{"formula": "amorphous InGaZnO4", "case": "24 In atoms, defect-free, quenched sample 8", "xc": "DFT-r2SCAN", "remark": "such values missed their lab check, which had only other elements; a learned potential made the glass", "absolute indium-115 quadrupolar coupling C_Q averaged over all indium atoms [MHz]": 228, "average absolute nuclear quadrupole coupling constant (C_Q) of ¹¹⁵In for the 8 sites with 5-fold oxygen coordination [MHz]": 274, "average absolute nuclear quadrupole coupling constant (C_Q) of ¹¹⁵In for the 15 sites with 6-fold oxygen coordination [MHz]": 197}